DFT results

r²SCAN gives ZrRu4Sn3 (space group I4/mmm) an elastic tensor component C11 of 312 GPa, an elastic tensor component C12 of 151 GPa, an elastic tensor component C13 of 134 GPa, an elastic tensor component C33 of 333 GPa, an elastic tensor component C44 of 79.1 GPa and an elastic tensor component C66 of 95.9 GPa.
r²SCAN predicts that AgMo2SbO8 (space group I-4) has an energy above the convex hull of 71 meV per atom, a cohesive energy of 4.97 eV per atom, a ρ of 5.88 g cm⁻³ and an E_form (SOC) of -1.678 eV per atom.
r²SCAN gives Rb4Mg3H10 (space group I4/mmm) an energy above the convex hull of 6 meV per atom, a cohesive energy of 2.18 eV per atom and a ρ of 2.73 g cm⁻³.
r²SCAN gives ZrNb2Si2 (space group P4/mbm) a plasma energy of 2.71 eV, a Fermi velocity vF (rms) of 4.31 ×10⁵ m/s, a product of electrical resistivity ρ and carrier mean free path λ of 30.7 ×10⁻¹⁶ Ω m², an ωp,min of 2.49 eV, a largest principal plasma frequency of 3.09 eV and a ρλ product along the best axis of 23.9 ×10⁻¹⁶ Ω m².
r²SCAN predicts that AgSe3 (space group I4/mmm) has an ε″ (interband, 3 eV) of 1.4 and an ε″ (interband, 5 eV) of 5.4.
r2SCAN+U+rVV10 predicts that GeVI4 (space group C2/m) has a net magnetic moment μ of 0.50 μ_B/atom.
r2SCAN+rVV10 gives C17H16O3 (space group P-1) an energy above the convex hull of 216 meV per atom, a cohesive energy of 5.06 eV per atom and a ρ of 1.36 g cm⁻³.
r²SCAN gives Ta3Nb2 (space group I4/mmm) a Fermi-level DOS including spin-orbit effects of 1.37 per eV per atom and a cohesive energy with SOC of 7.05 eV per atom.
r²SCAN gives Sr8Ag3Au2 (space group Cmmm) an ε″ (interband, 0.5 eV) of 58, an ε″ (interband, 0.75 eV) of 38, an ε″ (interband, 1 eV) of 24, an ε″ (interband, 1.25 eV) of 20, an ε″ (interband, 1.5 eV) of 16 and an ε″ (interband, 2 eV) of 5.9.
r2SCAN+rVV10 gives NbP2NCl12 (space group C2/c) a hole effective mass mh* at 7° from [001] of 5.9 m_0 and a mh at 7° to the (100) plane normal of 35 m_0.
r2SCAN+rVV10 gives NaTlIBr (space group R3m) a Na–Br nearest-neighbor distance of 2.98 Å, a Na–I nearest-neighbor distance of 3.20 Å and a Tl–Br nearest-neighbor distance of 3.38 Å.
r²SCAN gives MnCu3Au4 (space group Pmma) a μ_Mn of 4.15 Bohr magnetons.